r²SCAN+rVV10 gives hydrogen at an interstitial site (H$_\text{i}$) in Pb$_3$BiTe$_4$ (No. 221) a volume that one added H atom takes up of 4.0 Å³.